Simulation summary

| compound | space group | method | colour CIELAB (L*) | colour CIELAB (a*) | colour CIELAB (b*) | colour CIELAB (C*) |
|---|---|---|---|---|---|---|
| WTaTe4 | Pmn21, #31 | r2SCAN+rVV10 | 66 | 2 | -2 | 3 |
| PtRhRuMo | Pmmm, #47 | r2SCAN meta-GGA | 87 | 0.00 | -1 | 1 |
| Au6Y2Si3 | P-62m, #189 | r2SCAN meta-GGA | 75 | 7 | 10 | 12 |
| NiTa2B2 | Immm, #71 | r2SCAN meta-GGA | 74 | 3 | 1 | 3 |
| TiTa2Ru3 | P4/mmm | r2SCAN meta-GGA | 77 | 0.00 | -5 | 5 |
| PtLiF6 | R-3, #148 | r2SCAN meta-GGA | 47 | -8 | 13 | 15 |
| In2Au8Cu3 | Cmmm, #65 | r2SCAN meta-GGA | 86 | 6 | 10 | 12 |
| SnSr2Ge2 | Cmmm, #65 | r2SCAN meta-GGA | 69 | 0.00 | -4 | 4 |
| Pt2ScSi | Cmcm, #63 | r2SCAN meta-GGA | 76 | 0.00 | -3 | 3 |
| V6PdAs | Pm-3 | r2SCAN meta-GGA | 84 | 2 | 3 | 4 |
| Cu4Sr2GeSb3 | P-4m2, #115 | r2SCAN meta-GGA | 67 | 2 | -6 | 7 |
| GaIr3Zr2 | P63/mmc, #194 | r2SCAN meta-GGA | 79 | 0.00 | 3 | 3 |
| Y4ZrRh5 | P4/mmm | r2SCAN meta-GGA | 71 | 6 | 11 | 12 |
| Zn2SnTe4 | P-42m | r2SCAN+rVV10 | 63 | 1 | -5 | 5 |
| AlPt4Sc2Si3 | P-4m2, #115 | r2SCAN meta-GGA | 73 | 3 | 3 | 4 |
| Rh5RuTa4 | P-1, #2 | r2SCAN meta-GGA | 80 | 0.00 | 1 | 1 |
| CuPd2Ta | I4/mmm, #139 | r2SCAN meta-GGA | 77 | -1 | 0.00 | 1 |
| Cu5Si2S7 | Cc, #9 | r2SCAN meta-GGA | 52 | 3 | -10 | 10 |
| Bi2AgZr6 | P-62m, #189 | r2SCAN meta-GGA | 77 | 0.00 | 5 | 5 |
| GaInPt | P-62m, #189 | r2SCAN meta-GGA | 88 | -2 | 15 | 16 |
| MgV4GaC2 | P-6m2 | r2SCAN meta-GGA | 76 | -2 | 2 | 3 |
| Co3YSi7 | R-3c, #167 | r2SCAN meta-GGA | 77 | 0.00 | 2 | 2 |
| Dy5Si3B | P63/mcm, #193 | r2SCAN meta-GGA | 73 | 0.00 | 1 | 1 |
| AuTbGe | P63mc, #186 | r2SCAN meta-GGA | 84 | -4 | 5 | 7 |